First-principles data

| compound | space group | system | method | result |
|---|---|---|---|---|
| rhombohedral Zr2Nb3C2N3 | #160 | under biaxial strain of -2% in the (11-20) plane | DFT-r2SCAN | DOS within ~0.2 eV of E_F 0.321 states/eV per atom; E_strained − E_unstrained 17.46 meV per atom; average in-plane stress (tensile positive) -12.33 GPa |
| orthorhombic Hf4W3 | #44 | - | r²SCAN+rVV10 | DOS within ~0.2 eV of E_F 0.952 states/eV per atom |